product-side complex on the gas-phase ligand-exchange pathway from RhCl3 + Al(CH3)3 to Rh(CH3)Cl2 + Al(CH3)2Cl, singlet by PW6B95-D3(BJ)//ωB97X-D3(BJ) (remark: not checked against measurements; a ground state's spin is unsure) => enthalpy minus the summed enthalpies of the isolated reactants, all at 298 K -351.2 kJ/mol
hydroxylated monoclinic HfO2(-111), with 2.3 terminal OH and 2.3 bridging OH per nm², O atom (bonded to C and Hf; accepting an H bond from O) of intact adsorbed Hf(OMe)4, coverage 0.76 per nm² by r²SCAN ΔSCF on r²SCAN+rVV10 geometries (remark: its lab check passed, but had no case like this; a bond of the surface opens) => O 1s core ionization energy (relative to the vacuum level of the surface with no adsorbate, calibrated using one experimental peak) 536.01 eV, ΔBE(O 1s) vs. the substrate peak 0.81 eV, O 1s initial-state shift vs. the substrate line -0.08 eV, core-hole screening contribution to the O 1s BE shift relative to the substrate signal 0.89 eV
bare (110) face of tungsten, reaction WCl5 → WCl5* (between the inhibitors) at a full inhibitor layer of bis(dimethylamino)dimethylsilane (bound by SiMe2(NMe2)2 → SiC4H12N* + C2H6N*; 1.3 per nm²), 1.48 nm² cell by optB88-vdW//r²SCAN+rVV10 (remark: not checked against measurements) => adsorbed-product state energy with respect to the isolated reactants -3.16 eV
O diffusion into the Si-terminated (112) surface of tetragonal WSi2, the most weakly bound atom of an adsorbed layer of 9.7 O atoms/nm² (8 per cell), with the others left on the surface, from its most stable site on the surface to that up to 2.15 Å deep by BEEF-vdW + harmonic transition-state theory on rescaled rev-vdW-DF2 geometries and vibrations (remark: not checked against measurements; the layer reconstructs the surface, and other reconstructions may be lower) => base-10 logarithm of the rate constant in s⁻¹ at 200 °C -7.8, base-10 logarithm of the rate constant in s⁻¹ at 300 °C -4.2, base-10 logarithm of the rate constant in s⁻¹ at 400 °C -1.6
gaseous Pt(PF3)2, name: bis(trifluorophosphine)platinum by binary-encounter-Bethe (BEB) theory on Hartree-Fock orbitals with an ωB97M-V threshold (remark: not checked against measurements; Hartree-Fock's electronic state may differ from DFT's) => ⟨σ_ion v⟩ for Maxwellian electrons at kT_e = 2 eV 3.3e-16 m³/s, ⟨σ_ion v⟩ for Maxwellian electrons at kT_e = 3 eV 2.5e-15 m³/s, ⟨σ_ion v⟩ for Maxwellian electrons at kT_e = 5 eV 1.6e-14 m³/s, ⟨σ_ion v⟩ for Maxwellian electrons at kT_e = 10 eV 8.7e-14 m³/s
Br⁻ production by DEA to gas-phase HfOBr with HfO as the neutral fragment by CCSD(T)//ωB97X-D3(BJ) (remark: not checked against measurements) => reaction threshold energy from thermochemistry at 0 K 0.19 eV
H-covered Si(111), reaction BCl3(g) + H* → BCl2* + HCl(g) (exchange with a surface group; the two bonds swap partners) at a surface Si atom, 1.15 nm² cell by transition-state theory on HSE06-D3(BJ)//r²SCAN+rVV10 (remark: not checked against measurements) => log10(k/s⁻¹) from the adsorbed state at 800 °C 5.1, log10(k/s⁻¹) from the adsorbed state at 1000 °C 6.3
bare Ru(0001), Cl atom (in AlCl2; bonded to Al) of reacted AlCl3 (split into AlCl2 (on Ru) and Cl (on Ru)), coverage 0.99 per nm² by RPBE ΔSCF on r²SCAN+rVV10 geometries (remark: not checked against measurements; other products may be lower) => Cl 2p3/2 CLS vs. Al-bonded Cl in gas-phase AlCl3 (WF of the adsorbate-free surface added) -3.07 eV
Ag in place of one Mo atom 3.1 Å below the Si-terminated tetragonal MoSi2(112) surface by r²SCAN+rVV10 on rescaled rev-vdW-DF2 geometries (remark: the same calculation in rev-vdW-DF2 missed its lab check on pure metals) => E_f(Ag_Mo) with respect to solid Ag and Mo 3.52 eV, segregation energy ΔE_seg referenced to a like site 5.0 Å beneath the surface (negative values favour this site) -0.62 eV
amorphous oxide with a metal composition of In:Ga:Zn = 2:3:1, O atom (neighbours Ga at 1.83 Å (which has 3 O), Ga at 1.88 Å (5 O), In at 2.13 Å (5 O); 3.09 Å from the defect) at an O vacancy (charge +1; the missing O was bonded to 2 Ga and 1 Zn; nearest metals Ga at 1.8 Å, Zn at 2.0 Å, In at 2.5 Å, Ga at 3.0 Å and Zn at 3.2 Å) by r²SCAN (remark: not checked against measurements; a learned potential made the glass; it may ionize in a larger cell; this form is never the stable one in HSE06) => ¹⁷O Fermi contact term -60.0 MHz, smallest-magnitude ¹⁷O A-tensor principal component -53.4 MHz, intermediate-magnitude principal component of the oxygen-17 hyperfine interaction -53.7 MHz, principal value of A(¹⁷O) with the largest magnitude -72.9 MHz
hydroxylated monoclinic ZrO2(-111) with 4.5 bridging OH per nm² and atomic O adsorbed, coverage 0.75 per nm² by RPA+rSE@PBEsol//r²SCAN+rVV10 (remark: not checked against measurements; a bond of the surface opens) => adsorption energy (negative if bound) -2.58 eV
SiCl3⁻ + Co DEA channel of gaseous Co(SiCl3) by ωB97M-V//ωB97X-D3(BJ) (remark: not checked against measurements) => reaction threshold energy from thermochemistry at 0 K -0.17 eV
an adlayer of atomic Pt on Si-terminated PtSi(011) (axes b < a < c), 1.58 nm² cell by rev-vdW-DF2 (remark: not checked against measurements; the surface itself rearranges; at best metastable in rev-vdW-DF2; may be far too high, as forms that rebuild the surface were set aside) => E_form per adsorbate (mean, 12.7 nm⁻², μ_Pt = bulk Pt) -0.08 eV
cleavage of the Ti–O bond by H3PO4 in water for the TiF3-OTi(OH)3 cluster model of TiO2, 3 further explicit waters, etchant at 1 mol/L, a path on which the metal first binds the new group by ωB97M-V/SMD//B3LYP-D4 (remark: this method missed its lab check; the metal has fewer neighbors than in many solids, so may react far more easily than its film; the metal may hold too few waters; ωB97M-V's barriers on metals are below measured ones; forms with a further bridge, which can be much lower, were left out) => Gibbs energy of activation at 25 °C taken as the largest increase from the reactants or any preceding minimum 37.3 kJ/mol, log10 of the Eyring rate constant per bond (s⁻¹) at 25 °C and 1 M etchant 6.3
2H-AlN, zinc interstitial (Zn_i), charge +2, no free-carrier scattering, 1e20 defects/cm³, averaged over directions by PBEsol (partly with r²SCAN force constants) + T-matrix and Boltzmann transport (remark: the same calculation in r2SCAN missed its lab check on dopants that give free carriers; the defect's scattering is probably a little low) => lattice thermal conductivity (LTC) at T = 200 K 149 W/m·K, lattice thermal conductivity (LTC) at T = 400 K 88.5 W/m·K, lattice thermal conductivity (LTC) at T = 600 K 65.7 W/m·K
gas-phase dissociation BMeEt⁺ → BMe⁺ + C2H5 by ωB97M-V//ωB97X-D3(BJ) (remark: not checked against measurements) => E_diss at 0 K 5.95 eV
the Σ5 (001) twist grain boundary in bcc Nb by r²SCAN => distance from the center of the largest interstitial hole to the nearest nucleus 2.20 Å
amorphous oxide with a metal composition of In:Ga:Zn = 2:2:1, O atom (bonded to 3 Ga; 3.39 Å from the defect) at interstitial H (charge -1; as a hydroxyl; nearest metals Ga at 2.4 Å, In at 2.6 Å, In at 2.7 Å, In at 3.2 Å and In at 3.2 Å) by HSE06 on r²SCAN geometries (remark: such values missed their lab check; a learned potential made the glass; metals trap two of the electrons, and in HSE06 such forms are almost never as stable as charge +1; includes a lasting rearrangement of the glass) => electric quadrupole coupling constant C_Q of the O-17 nucleus 6.08 MHz
thin melt-quenched TaN film on hcp Ru(0001), layer of 43 atoms per nm², mean of 2 samples, 101 Å² surface cell by r²SCAN (remark: not checked against measurements; a learned potential made the layer) => k∥-conserving fraction of electron reflection 0.30, fraction of electron reflection that is interband 0.55
SiMe3(NHSiMe3) adsorbed on hydroxylated α-Al2O3(0001), with 15.3 bridging OH per nm², coverage 0.73 per nm², intact by HSE06-D3//r²SCAN+rVV10 (remark: not checked against measurements) => adsorption energy (negative if bound) -0.96 eV
thermal AB cycle for Ir ALD on Ir(111) (A: (MeCp)Ir(chd), B: H2O2), doses: 10 Pa for 2 s then 100 Pa for 10 s, with 5 s purges, chd: 1,3-cyclohexadiene by a mean-field microkinetic model on r²SCAN+rVV10//rev-vdW-DF2 (worse than guessing on published processes) (remark: this model missed its lab check; the model has no sink for the precursor's carbon, so any that stays limits growth; no growth of Ir, with solid C favoured; that may be false, as this functional puts deposition too far uphill) => net growth per cycle of iridium at a deposition temperature of 100 °C 0.00 atoms/nm²
solid MgCl2 (R-3m), etch reaction MgCl2(s) + PEt3(g) → MgCl2(PEt3)(g) by HSE06-D3(BJ)//r²SCAN+rVV10 (remark: only r2SCAN+rVV10 has a lab check's verdict) => total reaction energy per atom removed 1.43 eV
an isolated pair of neutral Be and Sr atoms, lowest electronic state found, head-on collision, by centre-of-mass energy by scalar-relativistic Hartree-Fock (remark: not checked against measurements) => r_min(E = 1 eV) 2.458 Å, r_min(E = 3 eV) 1.968 Å, r_min(E = 10 eV) 1.441 Å, r_min(E = 30 eV) 1.107 Å, r_min(E = 100 eV) 0.794 Å, r_min(E = 300 eV) 0.545 Å
NbAl3 (I4/mmm, No. 139), niobium antisite on the aluminum site (Nb_Al), site of multiplicity 2 and symmetry 4/mmm, D022 structure by PBEsol + dilute-defect thermodynamics with r²SCAN vibrations (remark: not checked against measurements) => lg c_d at thermal equilibrium, 400 °C, stoichiometric material, c_d per lattice site -12.6, log10 of the equilibrium defect site fraction (per lattice site) at 400 °C, 0.2 at.% Al excess -25.7, log10 of the equilibrium defect site fraction (per lattice site) at 400 °C, 0.2 at.% Nb excess -2.7
one adsorbed Pt atom on the bare (100) surface of TiN by rev-vdW-DF2 (remark: the same calculation in r2SCAN+rVV10 missed its lab check on barriers) => E_a for hopping along the fast-diffusion direction 0.058 eV
O-deficient monoclinic ZrO2 (P21/c) with 3.12% of O sites vacant and uncompensated, clamped to the polar phase's (001) plane at 0% biaxial strain, in its own lowest orientation, Zr32O62 cell by r²SCAN+rVV10 => effective CN of Zr 6.5, average length of bonds to Zr 2.140 Å, effective CN of O 3.4, average length of bonds to O 2.140 Å
HfO2/SiO2 on Si0.75Ge0.25(001) strained to Si, Si atom (bonded to 3 O at 1.62 to 1.67 Å and 1 Si at 2.52 Å; 1.4 Å from the defect's centre; 2.4 Å into the amorphous SiO2 from the Si0.75Ge0.25/SiO2 interface at the channel's upper face) at an O vacancy (charge 0; 2.2 Å into the amorphous SiO2 from the Si0.75Ge0.25/SiO2 interface at the channel's upper face) in a stack by HSE06 (remark: one small model of the interface; the alloy is an ordered stand-in) => ground-state Si partial charge from intrinsic atomic orbitals 1.38 e
unsupported 6-cation-layer Hf0.5Zr0.5O2 (110) slab cleaved from the tetragonal P42/nmc phase, indexed on a 3.6 × 3.6 × 5.2 Å cell, Hf and Zr in alternate planes, with 2 × (O replaced by NH) on each face per 26 Å² cell by HSE06 on r²SCAN+rVV10 geometries (remark: not checked against measurements; it may have no barrier to the lower form; sensitive to the arrangement of H; only metastable) => absolute vacuum-level difference between the two surfaces 0.00 eV, ionisation potential shift relative to the clean slab (measured from the bulk valence band maximum, averaged over the two faces) -2.20 eV
Si0.5Ge0.5(100)-(2×1) with the dangling bond of each dimer atom saturated by one H, reaction Si-H* + GeH4 → Si-GeH3* + H2, 1.22 nm² cell, gas at 10 Pa by transition-state theory on HSE06-D3(BJ)//r²SCAN+rVV10 (remark: r2SCAN+rVV10 missed its lab check on sticking probabilities; one random arrangement of the alloy; other bonds change too; with estimated vibrations) => common logarithm of the forward reaction rate coefficient (per second, from the adsorbed state) at 250 °C -9.2
amorphous SiO2 surface with an OH density of 4.1 nm⁻², reaction O-H* + Ru(EtCp)2 → O-Ru(EtCp)* + EtCpH (Ru(EtCp)2 = bis(ethylcyclopentadienyl)ruthenium) at a full inhibitor layer of 1,3-diisopropylimidazol-2-ylidene (bound by IiPr + H* → C9H17N2*; 0.7 per nm²), 1.45 nm² cell, gas at 10 Pa by transition-state theory on ωB97M-V//r²SCAN+rVV10 (remark: not checked against measurements; one patch of a glass that a learned potential made; the slab has a lower form; with estimated vibrations) => Arrhenius activation energy E_a with the adsorbed state as initial state, T = 250 °C 2.07 eV, common logarithm of the forward reaction rate coefficient (per second, from the adsorbed state) at 250 °C -6.6, log10 of the reverse rate constant in s⁻¹ at 250 °C 5.7, Arrhenius activation energy for desorption of the gaseous product at 250 °C 1.62 eV, log10 of the first-order rate constant for desorption of the gaseous product in s⁻¹ at 250 °C -0.2, log10 of the forward rate per site in s⁻¹ at 250 °C, ignoring the reverse reaction -12.3
4H-SiC (P63mc), Sr on C's site, on the 2a site with 4 Si neighbours at a mean 1.89 Å by r²SCAN with HSE06 band edges => lowest stable charge state -1 e
cubic CaF2, arsenic substituting for calcium (As_Ca) by r²SCAN (remark: this charge state isn't settled) => nearest-neighbour As–F distance, charge state -2 2.13 Å, displacement of As from the lattice site in charge state -2 1.00 Å, nearest-neighbour As–F distance, charge state -3 2.22 Å, displacement of As from the lattice site in charge state -3 1.20 Å, nearest-neighbour As–Ca distance, charge state -4 2.71 Å, displacement of As from the lattice site in charge state -4 1.29 Å